First-principles data

Formula, Space group, Case, Functional, Result, experiment
B2PAs, P3m1, -, GW (G0W0 from PBE), calculated smallest direct gap 3.232 eV, -
HfTi3O8, R-3m, -, DFT-HSE06, calculated smallest direct gap 3.107 eV, -
BaTiAs2O8, P-3, +3% biaxial strain in the (0001) plane, DFT-HSE06, "calculated smallest direct gap 4.541 eV; energy relative to the unstrained cell 4.265 meV/atom; mean in-plane stress, positive in tension 1.728 GPa", -
NaO (sodium peroxide), Cmce, -, DFT-r2SCAN, calculated smallest direct gap 3.336 eV, -
Ge3Si3N8, R3, "+1.5% biaxial strain in the (0001) plane, other dimensions held", LAK, calculated smallest direct gap 3.644 eV, -
CO2 (carbon dioxide), P2_1/c, -, DFT-r2SCAN, calculated smallest direct gap 7.080 eV, -
chalcopyrite copper aluminum disulfide, -, "(110) biaxial strain, ε∥ = +2%, ε⊥ = 0", DFT-HSE06, calculated smallest direct gap 2.986 eV; median energy of the optical transitions 7.735 eV, "unstrained CuAlS2 (chalcopyrite, I-42d): band gap 3.5 eV"
GaAl5P5As, P3m1, -, DFT-r2SCAN, calculated smallest direct gap 2.254 eV, -
rubidium tantalum bromide (RbTaBr6), R-3m, same cell size and shape as RbTaCl6, DFT-r2SCAN, calculated smallest direct gap 1.955 eV, -
ordered Mg0.25Cd0.75Se0.75Te0.25, P3m1, same cell size and shape as MgZn3Se3Te, DFT-HSE06, calculated smallest direct gap 1.430 eV, -
BaCaTi2O6, P4/mmm, -, LC-ωPBE, calculated smallest direct gap 8.611 eV, -
SrSn4Se4S, Immm, -, DFT-HSE06, calculated smallest direct gap 0.541 eV, -
Lu3O4I, P4/mmm, same cell size and shape as Lu3O4At, DFT-r2SCAN, calculated smallest direct gap 1.865 eV, -
Sn2TeSe6, C2/m, -, DFT-HSE06, calculated smallest direct gap 1.401 eV, -
lead cadmium bromide (Pb2CdBr6), P-31m, -1% [11-20] uniaxial strain, DSH, calculated smallest direct gap 4.387 eV, -
RbCdInI4Br2, C2, +1.5% (001) biaxial strain, DFT-PBEsol, calculated smallest direct gap 2.028 eV, -
C5H3Cl2HgI2N, C2/c, -, MN12-SX, calculated smallest direct gap 3.433 eV, -
strontium titanium platinum oxide (Sr2TiPtO6), Fm-3m, -, sX-LDA, calculated smallest direct gap 2.671 eV; median energy of the optical transitions 7.196 eV, -
SnO (tin monoxide), Cmce, -, HSE06+D3, calculated smallest direct gap 2.527 eV, SnO (P4/nmm): smallest direct gap 2.27 eV
zirconium tin nitride (Zr5SnN8), F-43m, -, MVS, calculated smallest direct gap 1.688 eV, -
lithium cadmium nitride (Li4CdN2), C2/m, +1.2% (0001) biaxial strain, MN15-L, calculated smallest direct gap 1.817 eV, -
cesium potassium silver carbide (CsK2Ag3C6), C2/m, -, GW (G0W0 from r²SCAN), calculated smallest direct gap 4.582 eV, -
Cu4Cd2HfSnS8, Amm2, "+1.6% uniaxial strain along [100], other dimensions held", DFT-r2SCAN, calculated smallest direct gap 0.640 eV, -
Sc2CuAgO4, C2/m, -, DFT-HSE06, calculated smallest direct gap 3.814 eV, -
ordered Sn0.5Ge0.5S0.5Se0.5, P2_1/m, -2% (001) biaxial strain, B3LYP, calculated smallest direct gap 1.795 eV, -
C22H12Se4, P-1, -, rVV10, calculated smallest direct gap 1.514 eV, -
C28H16N2, C2/c, at 1.5 GPa, DD-RSH-CAM, calculated smallest direct gap 3.108 eV, -
Cd3Be2Se4Te, R3m, "uniaxial [0001] strain of +3%, laterally clamped", DFT-HSE06, "calculated smallest direct gap 0.666 eV; energy relative to the unstrained cell 8.225 meV/atom; uniaxial stress, positive in tension 3.417 GPa", -
InSbS3Se, P1, -, DFT-r2SCAN, calculated smallest direct gap 2.033 eV, -
ZrGeO4, C2/m, -, evGW0@r²SCAN, calculated smallest direct gap 6.488 eV; median energy of the optical transitions 11.78 eV, -
PbGa2Se2Te2, Cccm, same cell size and shape as BaGa2Se2Te2, DFT-HSE06, calculated smallest direct gap 1.975 eV, -
zinc gallium sulfide (Zn2Ga2S5), P6_3/mmc, -, DFT-HSE06, calculated smallest direct gap 2.072 eV, -